Simulation summary

DFT (r2SCAN) gives D019 Ir3Mo a formation energy E_f of the most favorable swap defect between two different elements of 1.34 eV. DFT (r2SCAN) predicts that CdBe4Te5 in I-4m2 has a formation energy E_f of the most favorable swap defect between two different elements of 0.15 eV. DFT (r2SCAN) gives monoclinic GaInO4Zn in #8 (elements: metals) a formation energy E_f of the most favorable swap defect between two different elements of 0.18 eV. r²SCAN+rVV10 predicts that MgBeSe2 in I-42d has a formation energy E_f of the most favorable swap defect between two different elements of 0.41 eV. DFT (r2SCAN) gives CuAl2-type Ta2Ni in I4/mcm a formation energy E_f of the most favorable swap defect between two different elements of 2.65 eV. DFT (r2SCAN) gives Fe5Co4 in I4/mmm (elements: metals) a formation energy E_f of the most favorable swap defect between two different elements of 0.32 eV. DFT (r2SCAN) gives triclinic Ni2Rh13 in #2 a formation energy E_f of the most favorable swap defect between two different elements of 0.00 eV. DFT (r2SCAN) predicts that tetragonal CuRuZn2 in #123 has a formation energy E_f of the most favorable swap defect between two different elements of 0.44 eV. DFT (r2SCAN) predicts that tetragonal AgInTe4Zn2 in #82 (elements: metals) has a formation energy E_f of the most favorable swap defect between two different elements of 0.20 eV. r²SCAN+rVV10 gives Cu2CdSiSe3S in Pmn21 (elements: metals) a formation energy E_f of the most favorable swap defect between two different elements of 0.34 eV. DFT (r2SCAN) predicts that orthorhombic K2MnSe2 in #72 (remark: another defect is cheaper) has a formation energy E_f of the most favorable swap defect between two different elements of 2.48 eV. DFT (r2SCAN) gives tetragonal AuGa5U in #123 a formation energy E_f of the most favorable swap defect between two different elements of 0.81 eV. DFT (r2SCAN) gives tetragonal CuHg2InS4 in #82 (elements: metals) a formation energy E_f of the most favorable swap defect between two different elements of 0.25 eV. DFT (r2SCAN) predicts that antifluorite Mg2Sn in #225 has a formation energy E_f of the most favorable swap defect between two different elements of 3.30 eV. DFT (r2SCAN) predicts that Co3Rh in P-6m2 has a formation energy E_f of the most favorable swap defect between two different elements of -0.28 eV. DFT (r2SCAN) predicts that orthorhombic AlPd2Sr in #59 has a formation energy E_f of the most favorable swap defect between two different elements of 1.45 eV.